surface reaction H2(ad) → 2 H(ad) on Mo(110) with coadsorbed (CH3)3CN (1.7 nm⁻²), 1.75 nm² cell / optB88-vdW//rev-vdW-DF2 (remark: the same calculation in rev-vdW-DF2 missed its lab check on clean surfaces' barriers; the clean surface's cell may differ in width) / change in apparent activation energy relative to the clean surface, both measured from the gas phase: 0.01 eV
RuO4* dissociation to RuO3* + O* on Si/Ru(0001) with 11.8 Si atoms/nm², 1.02 nm² cell / optB88-vdW//rev-vdW-DF2 (remark: the same calculation in rev-vdW-DF2 missed its lab check on clean surfaces' barriers; the layer has a lower arrangement that the search missed; the barrier may be too high, as the path starts above the reactants' lowest state; the saddle has no imaginary mode on a rigid slab; the surface itself rearranges; the layer rearranges into a lower form than its reference; the clean surface's value is doubtful) / change in apparent activation energy relative to the clean surface, both measured from the gas phase: -3.76 eV